Calculated properties

When a full inhibitor layer of C6H6 (bound by C6H6 → C6H5* + ½ H2) on bare W(110) surface (1.48 nm² cell, 2.7 molecules per nm²) is calculated with r2SCAN+rVV10, the mean C–W bond distance between adsorbate and surface is 2.38 angstrom, the mean Bader charge of the largest adsorbed fragment of a molecule is -1.50 e and the supercell dipole moment change from the uninhibited surface, positive when the positive end points to the vacuum is 1.20 e Å.